Computed values

When Cl3Rb2Tl (No. 71) is calculated with r²SCAN+rVV10, the formation enthalpy is -1.91 eV per atom. When AlIn2Sc5 (No. 139) is calculated with r2SCAN meta-GGA, the shear modulus of elasticity is 36.7 GPa, the modulus of elasticity is 93.6 GPa, the lateral contraction ratio ν is 0.28, the volumetric mass density is 4.49 g/cm^3, the incompressibility K is 69.4 GPa and the universal anisotropy is 2.7. We ran r2SCAN meta-GGA on Ga2SbZr5 (No. 140) and found that its theoretical electronic band gap is 0.00 eV. When Br18Cs2EuNb6 (No. 148) is calculated with r²SCAN+rVV10, the average Cs Bader charge is 0.86 e, the average Eu Bader charge is 1.62 e, the average Nb Bader charge is 1.23 e and the average Br Bader charge is -0.59 e. When RbU2O5F (P4/mmm) is calculated with r²SCAN+U, the Bader volume averaged over Rb sites is 21.1 Å3, the Bader volume averaged over U sites is 16.0 Å3, the Bader volume averaged over O sites is 15.9 Å3 and the Bader volume averaged over F sites is 17.6 Å3. When Ga6NTi10 (No. 162) is calculated with r2SCAN meta-GGA, the Ti 3d partial density of states at the Fermi level per eV per Ti atom is 0.87, the Ga 4s partial density of states at the Fermi level per eV per Ga atom is 0.006, the Ga 4p partial density of states at the Fermi level per eV per Ga atom is 0.14 and the N 2p partial density of states at the Fermi level per eV per N atom is 0.067. When B2Nb2V (No. 127) is calculated with r2SCAN meta-GGA, the reflectance at a wavelength of 450 nm is 50 %, the reflectance at a wavelength of 550 nm is 53 %, the reflectance at a wavelength of 633 nm is 56 % and the reflectance at a wavelength of 650 nm is 55 %. When Co6F11O (No. 38) is calculated with r²SCAN+U, the CBM effective mass is 20.00 mₑ. We ran r2SCAN meta-GGA on InGa4Al (C2/m) and found that its ρ × λ (worst axis) is 12.0 ×10⁻¹⁶ Ω m². We ran r²SCAN+rVV10 on tetragonal AgInSe2 and found that its principal EFG component Vzz at the Ag site is 2.29 ×10²¹ V/m², its asymmetry parameter η of the Ag EFG tensor is 0.00, its principal EFG component Vzz at the In site is -0.147 ×10²¹ V/m², its asymmetry parameter η of the In EFG tensor is 0.00, its magnitude of CQ(In) is 2.74 MHz and its highest In NQR frequency is 0.457 MHz. When C14H10CdN12S2 (No. 15) is calculated with HSE06 hybrid DFT, the theoretical lowest direct bandgap is 3.74 eV and the theoretical band gap in the presence of spin-orbit coupling is 3.70 eV. We ran r²SCAN+U on TlCuHg2F8 (P-1) and found that its average Tl Bader charge is 1.53 e, its average Cu Bader charge is 1.41 e, its average Hg Bader charge is 1.34 e and its average F Bader charge is -0.70 e. We ran r2SCAN meta-GGA on O4RhSb (No. 65) and found that its number of 4d electrons per rhodium atom in filled states is 7.2, its Rh 4d-band center vs. EF (occupied states) is -2.75 eV, its number of 5s electrons per antimony atom in filled states is 0.7, its Sb 5s-band center vs. EF (occupied states) is -10.21 eV, its number of 5p electrons per antimony atom in filled states is 1.1 and its Sb 5p-band center vs. EF (occupied states) is -6.98 eV. When AgGa4Ir3Sr2 (No. 115) is calculated with r2SCAN meta-GGA, the density of states at the Fermi level is 0.44 per eV per atom. We ran r²SCAN+rVV10 on BaCaCl6Hg (No. 163) and found that its cell volume per atom is 30.4 Å³ per atom. When La2AuIn (P4/mmm) is calculated with r2SCAN meta-GGA, the closest La–Au contact distance is 3.26 Å and the closest La–In contact distance is 3.44 Å. We ran r2SCAN meta-GGA on B3H12Pa (No. 226) and found that its magnitude of CQ(H) is 0.118 MHz and its highest H NQR frequency is 0.095 MHz. We ran r²SCAN+rVV10 shifted to the HSE06 gap on Br6InPuSn (No. 163) and found that its long-wavelength refractive index is 2.02, its high-frequency dielectric constant is 4.07, its n at 589 nm is 2.10, its double refraction at long wavelengths is 0.051, its birefringence (λ = 589 nm) is 0.056 and its direct optical absorption onset E_onset at 1 μm⁻¹ is 2.64 eV. When GdKMnTe3 (No. 63) is calculated with r²SCAN+rVV10, the formation enthalpy is -1.28 eV per atom. We ran r²SCAN+rVV10 on Rb3PaNp2Se6 (C2/m) and found that its Pa spin moment magnitude (with SOC) is 1.16 μ_B, its Np spin moment magnitude (with SOC) is 3.64 μ_B and its net spin moment μS from a spin-orbit calculation is 9.66 μB per formula unit. We ran r²SCAN+U+rVV10 on Rb2FeCl4 (I4/mmm) and found that its antiferromagnetic transition temperature is 65 K, its mean-field critical temperature is 163 K, its paramagnetic Curie temperature θp is -174 K, its magnon bandwidth W is 21 meV and its maximum spin-wave velocity is 11 km/s. When AlNbO6Ti (No. 102) is calculated with HSE06 hybrid DFT, the theoretical lowest direct bandgap is 3.48 eV and the theoretical band gap in the presence of spin-orbit coupling is 3.48 eV. When NiS2SeY4 (No. 10) is calculated with r2SCAN meta-GGA, the ratio of absorption cross-section to particle volume for a small sphere suspended in water at wavelengths of 400 to 700 nm is 21 μm²/μm³ and the ratio of absorption cross-section to particle volume for a small sphere suspended in water at wavelengths of 700 to 1350 nm is 13 μm²/μm³. When AlGeMg2Rh4 (No. 123) is calculated with r2SCAN meta-GGA (remark: metallic, and in good metals electrons carry most of the heat), the electronic thermal conductivity from the Wiedemann–Franz law at 300 K is 190 W/(m K), the bulk-to-shear modulus ratio is 1.83, the P-wave velocity VP is 6.06 km/s, the shear sound velocity is 3.41 km/s, the average elastic wave velocity vm is 3.79 km/s, the θD is 471 K and the amorphous limit of the lattice thermal conductivity is 1.2 W/(m K). We ran r2SCAN meta-GGA on Fe4HfP12 (No. 204) and found that its ε2^inter(0.5 eV) is 0.07, its ε2^inter(0.75 eV) is 0.21, its ε2^inter(1 eV) is 16, its ε2^inter(1.25 eV) is 23, its ε2^inter(1.5 eV) is 17 and its ε2^inter(2 eV) is 17. We ran r2SCAN meta-GGA on O8SmTlW2 (No. 15) and found that its elastic constant C44 is 55.5 GPa, its elastic constant C55 is 51.8 GPa, its elastic constant C66 is 47.7 GPa, its elastic constant C15 is -1.3 GPa, its elastic constant C25 is 13.4 GPa and its elastic constant C35 is 20.1 GPa. We ran r2SCAN meta-GGA on Ca2In9La (No. 123) and found that its principal EFG component Vzz at the Ca site is -0.03 ×10²¹ V/m², its principal EFG component Vzz at the La site is 1.03 ×10²¹ V/m², its asymmetry parameter η of the La EFG tensor is 0.00, its magnitude of CQ(La) is 5.15 MHz and its highest La NQR frequency is 1.10 MHz. We ran r2SCAN meta-GGA on Pt5W (No. 189) and found that its ratio of absorption cross-section to particle volume for a small sphere suspended in water at wavelengths of 400 to 700 nm is 9.7 μm²/μm³ and its ratio of absorption cross-section to particle volume for a small sphere suspended in water at wavelengths of 700 to 1350 nm is 3.6 μm²/μm³. We ran r²SCAN+U on CuLa2O6Pt (No. 14) and found that its number of 5d electrons per lanthanum atom in filled states is 1.1, its VBM-referenced center of mass of the occupied La 5d partial DOS is -3.43 eV, its number of 4f electrons per lanthanum atom in filled states is 0.2, its VBM-referenced center of mass of the occupied La 4f partial DOS is -2.34 eV, its number of 3d electrons per copper atom in filled states is 9.2 and its VBM-referenced center of mass of the occupied Cu 3d partial DOS is -3.97 eV. We ran r2SCAN meta-GGA on Mn3Pt12W (No. 123) and found that its ρ × λ (worst axis) is 24.6 ×10⁻¹⁶ Ω m² and its spin polarization of the current is 10 %. When Ca3ScSe4 (P4/mmm) is calculated with r2SCAN meta-GGA, the dip position in the reflection spectrum is 650 nm and the dip reflectance is 8 %. We ran r²SCAN+U+rVV10 on Li2MnI4 (I-42m) and found that its magnitude of CQ(Mn) is 15.3 MHz, its highest Mn NQR frequency is 4.58 MHz, its principal EFG component Vzz at the I site is 17.0 ×10²¹ V/m², its asymmetry parameter η of the I EFG tensor is 0.99, its magnitude of CQ(I) is 283 MHz and its highest I NQR frequency is 74.9 MHz.